| formula | space group | case | method | remark | result |
|---|---|---|---|---|---|
| rutile GeO2 | - | Mo at the Ge position (MoGe), total spin moment of 1 μB in the +1 charge state and 2 μB in the 0 charge state | r2SCAN meta-GGA | this method missed its lab check | (+1/0) thermodynamic transition level above the valence band edge 1.79 eV; (+1/0) thermodynamic transition level below the conduction band edge 0.71 eV |
| gallium adatom on a free-standing trigonal-prismatic (2H) MoTe2 monolayer | - | - | r2SCAN+rVV10 | such values missed their lab check | (+1/0) thermodynamic transition level above the valence band edge 0.82 eV; (+1/0) thermodynamic transition level below the conduction band edge 0.36 eV; defect level ε(+1/0) with respect to the vacuum level -4.26 eV; (0/−1) thermodynamic transition level above the valence band edge 1.36 eV; (0/−1) thermodynamic transition level below the conduction band edge -0.18 eV; defect level ε(0/-1) with respect to the vacuum level -3.72 eV |
| ZrHfO4 | Pc | Ta-F pair (TaHf–FO), ordered alloy, ground-state structure in each charge state | r2SCAN meta-GGA | the pair may not be bound; its two charges lie on unlike sites or axes; not checked against measurements | (+1/−2) thermodynamic transition level above the valence band edge 4.08 eV; pressure coefficient of the (+1/-2) charge transition level with respect to the valence band edge 10 meV/GPa; pressure derivative of the (+1/-2) level depth below the conduction-band minimum 3 meV/GPa |
| single Au adatom on a free-standing WSe2 (2H) monolayer at 2% biaxial compression | - | - | HSE06 hybrid DFT | such values missed their lab check | (0/−1) thermodynamic transition level above the valence band edge 1.65 eV; (0/−1) thermodynamic transition level below the conduction band edge 0.50 eV; defect level ε(0/-1) with respect to the vacuum level -3.75 eV |
| 4H-SiC | P63mc | Mg-Mg pair (MgSi–MgSi), one Si(h) and one Si(k) site, total magnetic moment 3 μB in charge state -1 and 2 μB in charge state -2, metastable configuration for charge -2 | HSE06 hybrid DFT | the spin is unsure; the pair isn't bound at some charges | (−1/−2) thermodynamic transition level above the valence band edge 1.10 eV; (−1/−2) thermodynamic transition level below the conduction band edge 2.04 eV |
| iron interstitial in amorphous Si3N4 | - | averaged over the lowest-energy site in each cell | PBEsol on r2SCAN geometries | not checked against measurements; a learned potential made the glass; the guest binds to a flaw of the glass in some cells; charge or spin leaves the guest in some cells; inside a band | (+3/+2) thermodynamic transition level above the valence band edge -0.40 eV |
| Al3YN4 | Cm | Re at the Y position (ReY), alloy with ordered site occupancies | r2SCAN with HSE06 band edges | spin-orbit coupling matters here, and is left out; less sure for a partly filled d or f shell; an unsure finite-size correction; the host's gap may be too narrow | (+3/+2) thermodynamic transition level above the valence band edge 1.09 eV; (+3/+2) thermodynamic transition level below the conduction band edge 2.62 eV |
| AlSb | F-43m | I on Sb's site | r2SCAN+rVV10 with HSE06 band edges | spin-orbit coupling matters here, and is left out | (+2/0) thermodynamic transition level above the valence band edge 1.21 eV; (+2/0) thermodynamic transition level below the conduction band edge 0.55 eV |